compound & space group & case & functional & remark & VBM depth below vacuum [eV] & lab value \\
\hline
ZrTeHI & - & sheet & r²SCAN+rVV10 & doubtful & 4.6 & - \\
MgSnGe$_2$O$_6$ & R3, rhombohedral & sheet, 2L & r²SCAN+rVV10 & doubtful & 6.2 & - \\
YHSe$_2$ & - & neutral Y vacancy in a sheet, 32-site supercell & TASK & doubtful & 5.3 & - \\
Rb$_3$HCl$_2$ (11$\bar{2}$0) & P$\bar{3}$m1, trigonal & 9.0 Å thick film & DFT (PBEsol) & - & 3.8 & - \\
lutetium oxybromide (LuOBr) & R$\bar{3}$m, rhombohedral & sheet, 2L & DFT (LDA) & - & 7.3 & - \\
CaBiO$_2$I (110) & Cmcm, orthorhombic & 10.5 Å thick film & DFT (LDA) & - & 5.6 & - \\
Li$_4$UO$_5$ (110) & I4/m, tetragonal & 9.5 Å thick film & hybrid DFT (HSE06) & - & 6.4 & - \\
Li2ThBr6 & No. 162 & atomically thin sheet, 2L & MVS & - & 8.1 & - \\
TlFeBr$_3$ (010) & Pnma, orthorhombic & 7.6 Å thick film & DFT (PBEsol) & - & 4.7 & - \\
In2GaAs3 & C2221 & (110) surface, 11.3 Å film & DFT (r2SCAN) & - & 4.8 & - \\
anti-PbCl2-type rubidium telluride (010) & - & 8.2 Å thick film & hybrid DFT (HSE06) & - & 3.7 & Rb2Te (phase not stated): ionisation energy 3.7 eV (photoemission threshold) \\
BeZn$_2$SeTe$_2$ (11$\bar{2}$0) & P3m1, trigonal & 8.2 Å thick film & hybrid DFT (HSE06) & - & 6.0 & - \\